At the r²SCAN+rVV10 with HSE06 band edges level, Mg_Cu in CdCu2GeTe2Se2 (C2, no. 5) shows an E(+/0) - E_VBM of 0.78 eV and an E_CBM - E(+/0) of 0.01 eV.
According to HSE06, a vacancy of O next to a vacancy of O in α-Al2O3 (R-3c) has a pair binding energy (V_O²⁺ + V_O²⁺ ⇌ (V_O-V_O)⁴⁺, > 0 is attractive) of -0.67 eV, a pair binding energy (V_O⁺ + V_O⁺ ⇌ (V_O-V_O)²⁺, > 0 is attractive) of 0.32 eV, a pair binding energy (V_O⁰ + V_O⁺ ⇌ (V_O-V_O)⁺, > 0 is attractive) of 0.63 eV, a pair binding energy (V_O⁰ + V_O⁰ ⇌ (V_O-V_O)⁰, > 0 is attractive) of 0.37 eV, a pair binding energy (V_O⁻ + V_O⁰ ⇌ (V_O-V_O)⁻, > 0 is attractive) of 1.17 eV and a pair binding energy (V_O²⁻ + V_O⁰ ⇌ (V_O-V_O)²⁻, > 0 is attractive) of 1.53 eV.
According to r2SCAN, a (001)-oriented surface of GaHg2AgS4 (I-42m, no. 121) (a half layer of Hg termination above 2 S, from the bulk band edges) has an E_vac − E_CBM of 5.0 eV.
According to r²SCAN with HSE06 band edges, Si_Ga in Ga7ScN8 (Cm, no. 8) (site 4b at 0.25 0.25 0.5) has an E(+/0) - E_VBM of 3.36 eV and an E_CBM - E(+/0) of 0.03 eV.
According to r²SCAN with HSE06 band edges, Si_Ga in CuPt-ordered AlGaAs2 (in the growth that favours it most) has a formation energy with the Fermi level at midgap of 0.35 eV.
According to r²SCAN with HSE06 band edges, N_O in antifluorite Li2O has a number of unpaired electrons in the +1 charge state of 2, a number of unpaired electrons in the 0 charge state of 1 and a number of unpaired electrons in the -1 charge state of 0.00.
According to r2SCAN, a (101)-oriented surface of CoZr2 (I4/mcm, no. 140) (Zr termination above Co) has a Δz of surface Zr (positive away from the slab center) of -0.11 Å.
According to r²SCAN+rVV10 with HSE06 band edges, In on Cd's site in MgCd2ZnSe4 (I-4) (site 2b at 0 0 0.5, in the growth that favours it most) has a defect formation energy at the valence band maximum (q = +1) of -1.38 eV, a defect formation energy at the valence band maximum (q = 0) of 0.82 eV and a defect formation energy at the valence band maximum (q = -1) of 3.65 eV.
According to r2SCAN, the (10-10) surface of Nd3MnAlS7 (P63) (ending in half a plane of Mn over 2 S, from the bulk band edges) (remark: 4f levels left out) has an E_vac − E_CBM of 3.0 eV.
According to r²SCAN with HSE06 band edges, Te on Sb's site in Hf2Pd2AlSb (I-42d) has an E(+/0) - E_VBM of 0.67 eV and an E_CBM - E(+/0) of 0.01 eV.
According to r2SCAN, a (100)-oriented surface of Cr4CoNiS8 (F-43m, no. 216) (Cr2S4 termination above Co, Cr2S4 and Ni, from the bulk band edges) has an E_vac − E_CBM of 5.7 eV.
According to r²SCAN with HSE06 band edges, Ga_Sr in Ga2Sr3O6 (I4/mmm, no. 139) (site 2a at 0 0 0, in the growth that favours it most) has a defect formation energy at the valence band maximum (q = +1) of -0.41 eV and a defect formation energy at the valence band maximum (q = 0) of 2.42 eV.
According to r²SCAN with HSE06 band edges, Sb_Si in HfRu2Si (Fm-3m, no. 225) (in the growth that favours it most) has a defect formation energy at the valence band maximum (q = +1) of 0.36 eV and a defect formation energy at the valence band maximum (q = 0) of 1.19 eV.
According to HSE06, the (001) surface of CaMnSi (P4/nmm) (ending in Ca over Si, from the bulk band edges) has an E_vac − E_CBM of 1.9 eV.
According to r²SCAN+rVV10, a (010)-oriented surface of SnCdCu2Te2Se2 (Fmm2, no. 42) (Cu2Te2 termination above CdSnSe2) has a work function of 5.4 eV.
At the r²SCAN+rVV10 with HSE06 band edges level, Mg_In in In2Ag2TeSe3 (C2, no. 5) (in the growth that favours it most) shows a defect formation energy at the valence band maximum (q = 0) of 1.20 eV and a defect formation energy at the valence band maximum (q = -1) of 1.25 eV.
According to r²SCAN+rVV10, a self-trapped hole (STH) in ZnCdTe2 (P-4m2, no. 115) (remark: no self-trapped carrier was found) has a trapping energy E_trap of 0.00 eV.
According to r2SCAN, a (10-10)-oriented surface of MnSc6Sb2 (P-62m, no. 189) (Sc termination above Sb) has a Δz of surface Sc (positive away from the slab center) of -0.27 Å.
According to r2SCAN, the O_N–N_O pair in sinoite (Si2N2O) has an E(+/0) - E_VBM of 0.53 eV and an E(0/2-) - E_VBM of 4.35 eV.
At the r2SCAN level, a (101)-oriented surface of Os2LaSi2 (I4/mmm, no. 139) (Si termination above Os) shows a specific surface energy of 2.2 J m⁻².
At the r2SCAN level, a (10-14)-oriented surface of Zr2CO (R-3m, no. 166) (Zr2CO termination above Zr2CO) shows a tensile surface stress τ averaged over in-plane directions of 3.0 N/m.
At the r²SCAN+rVV10 level, C12H14N4O4Zn (C2/c) shows an interlayer distance in the bulk crystal of 5.41 Å and a shortest distance between atoms in adjacent layers of 2.20 Å.
According to HSE06, the V_O–Sr_Hf pair in monoclinic HfO2 (P2_1/c, no. 14) (remark: the host may rearrange around Sr_Hf(0)) has a pair binding energy (neutral pair from neutral constituents, > 0 is attractive) of 7.21 eV.
According to r²SCAN with HSE06 band edges, N_O in Li2O2 (P-62m, no. 189) (site 2e at 0 0 0.31, in equilibrium with the phases into which the crystal would decompose) has a formation energy with the Fermi level at midgap of 3.26 eV.
According to HSE06, H_i in 2H-WSe2 has an E(+/0) - E_VBM of 1.15 eV and an E_CBM - E(+/0) of 0.37 eV.
According to HSE06, a (31-1)-oriented surface of Ag5YBa2S6 (C2/m, no. 12) (S termination above Ag, from the bulk band edges) has an E_vac − E_CBM of 3.0 eV.
At the r²SCAN with HSE06 band edges level, V_Sn in Sn2Zn2As3N (C2, no. 5) (in equilibrium with the phases into which the crystal would decompose) (remark: further charges may be stable) shows a formation energy with the Fermi level at midgap of 1.47 eV.
At the r2SCAN level, a (001)-oriented surface of Pd2RuY3 (P4/mmm, no. 123) (Y termination above Ru) shows a work function of 3.2 eV.
According to r²SCAN+rVV10 with HSE06 band edges, V_Hg in ZnHgSe2 (Pna2_1, no. 33) (remark: further charges may be stable) has a number of unpaired electrons in the +2 charge state of 0.00, a number of unpaired electrons in the 0 charge state of 0.00, a number of unpaired electrons in the -1 charge state of 1 and a number of unpaired electrons in the -2 charge state of 0.00.
At the r²SCAN with HSE06 band edges level, Al_Ti in Ti4BaO9 (Pmmn, no. 59) (site 4e at 0.25 0.54 0.69) (remark: further charges may be stable) shows a number of unpaired electrons in the +2 charge state of 1 and a number of unpaired electrons in the -1 charge state of 0.00.
According to HSE06, the Y_Hf–Ga_Hf pair in ZrHfO4 (Pc, no. 7) (an ordered alloy) has an E(-/2-) - E_VBM of 1.09 eV and an E_CBM - E(-/2-) of 4.50 eV.
According to DD-RSH-CAM, O vacancy in β-TaON (P21/c) (remark: further charges may be stable) has an emission FWHM at 300 K for hole capture in charge state +1 of 0.49 eV.